Task: estimate the PBEsol+DMFT result for tetragonal VIr5 (P4/mmm).
Answer: calculated Eg 0.0 eV

Task: estimate the SevenNet-l3i5 (machine-learned potential) result for tetragonal Cu4BP (P4/mmm) (remark: without LO-TO splitting).
Answer: highest-frequency Γ mode without LO–TO splitting 506 cm-1

Task: estimate the r2SCAN result for hexagonal Y4C2SbP (P-6m2).
Answer: enthalpy of formation -0.9 eV/atom

Task: estimate the r2SCAN result for orthorhombic ordered In0.75Al0.25P0.5Sb0.5 (Pmm2) (lattice fixed to that of In3AlAs2Sb2).
Answer: mean nearest-neighbour (NN) spacing 2.660 Å and mean P-site bond distance (CN = 4) 2.609 Å

Task: estimate the PBEsol result for Ta3TiW4 (Cmmm).
Answer: mean atomic volume 16 Å^3/atom

Q: What does LDA give for hexagonal BaGaSi (P-6m2)?
A: The electronic DOS in a window of about ±0.4 eV centered on the Fermi energy is 0.472 states/eV per atom.

Task: estimate the RPA@r2SCAN result for LiRu (P-6m2) (remark: doubtful: it includes the strain energy of another functional's geometry).
Answer: enthalpy of formation 0.2 eV/atom

Q: What does PET-MAD-S 1.6+D3(BJ) (machine-learned potential) give for Rb2Pt (Fm-3m) (remark: without LO-TO splitting)?
A: The highest-frequency Γ mode without LO–TO splitting is 80 cm-1.

Task: estimate the PET-OMat-S (machine-learned potential) result for monoclinic In4AlAsN2Sb2 (Cm).
Answer: enthalpy of formation 0.0 eV/atom

Q: What does PET-OMat-S (machine-learned potential) give for rhombohedral lithium azide (LiN3) (R-3m)?
A: The mean atomic volume is 11 Å^3/atom.

Q: What does LDA give for cubic SrAg2Y (Fm-3m) (remark: without LO-TO splitting)?
A: The highest-frequency Γ mode without LO–TO splitting is 148 cm-1.

Task: estimate the r2SCAN result for tetragonal AgCu8 (I4/mmm) (under biaxial strain of +1.6% in the (001) plane).
Answer: lowest ω_opt(Γ) (< 0 if imaginary) 64.38 cm-1

Q: What does HSE06 give for orthorhombic ordered CsCuClI0.5Br0.5 (Amm2) ([001] axis strained uniaxially by +3%)?
A: The mean atomic volume is 33 Å^3/atom.

Task: estimate the PBEsol result for In5P3Sb2 (I-4m2).
Answer: calculated Eg 0.0 eV

Q: What does PET-MAD-S 1.6 (machine-learned potential) give for orthorhombic Ta2MoSi (Ama2)?
A: The lowest ω_opt(Γ) (< 0 if imaginary) is 112.9 cm-1.

Task: estimate the rVV10 result for Bi2Sb2S3 (R-3m).
Answer: lowest ω_opt(Γ) (< 0 if imaginary) 29.08 cm-1